SrPdPt2Ga2 (P-3m1, No. 164) was studied in DFT (r2SCAN), where its N(E_F) equals 0.38 per eV per atom.
Within r²SCAN+U, Ti15NbO32 (P-4m2) is found to have an average atomic basin volume of titanium from Bader analysis of 6.9 Å^3, an average atomic basin volume of niobium from Bader analysis of 9.1 Å^3 and an average atomic basin volume of oxygen from Bader analysis of 13.8 Å^3.